Simulation summary

compound & case & method & remark & total energy referenced to the monoclinic film [meV per formula unit] \\
\hline
tetragonal (P42/nmc) HfO2 with Si on 6.25% of the cation sites & clamped to the polar phase's (001) plane at +2% biaxial strain, in its own lowest orientation, one quasi-random Hf30Si2O64 cell & HSE06 on r2SCAN+rVV10 geometries & the same calculation in r2SCAN+rVV10 missed its lab check; the tetragonal cell is distorted, and is tetragonal only on average & 55.0 \\
Ga-substituted polar orthorhombic Hf$_{0.5}$Zr$_{0.5}$O$_2$ with Ga on 6.25% of cation sites and 1.56% of the O sites vacant to compensate it & on a (001) polar-phase template at +3% epitaxial strain, in its own energetically favored orientation, one Hf$_{15}$Zr$_{15}$Ga$_2$O$_{63}$ quasirandom configuration & r2SCAN+rVV10 & not checked against measurements & 70.0 \\